First-principles data

At the DFT-PBEsol level, a (101̄0) slab of ThNiIn (space group P6̄2m, no. 189) (18.8 Å film) shows a work function of 3.16 eV.